DFT results

crystal; theory; remark; dissociation energy at 0 K [eV]
gas-phase reaction CaF2⁻ → CaF + F⁻; ωB97M-V//ωB97X-D3(BJ); not checked against measurements; 3.31
GeCl(NH2)2 + NH2⁺ product channel in the gas-phase dissociation of GeCl(NH2)3⁺; ωB97M-V//ωB97X-D3(BJ); not checked against measurements; 5.76
gas-phase dissociation Mn(MeCp)(CO)2⁻ → Mn(CO)2⁻ + MeCp; ωB97M-V//ωB97X-D3(BJ); "not checked against measurements; a ground state's spin is unsure; spin-contaminated"; 4.17
loss of H⁺ from gas-phase SnH2(NH2)2⁺ leaving neutral SnH(NH2)2; ωB97M-V//ωB97X-D3(BJ); not checked against measurements; 7.98